DFT results

Formula, Symmetry, Method, Remark, Mixing enthalpy with respect to P-62m K2HfH6 and P-62m K2HfF6 [meV/atom]
K2HfHF5, Amm2, rSCAN, doubtful: it includes the strain energy of another functional's geometry, 8.602